Computed values

compound  case  functional  remark  highest stable charge q [e]  lowest stable net charge [e]
monoclinic hafnium oxide  Hf-site Sn  HSE06  a further charge may be stable  0.00  -2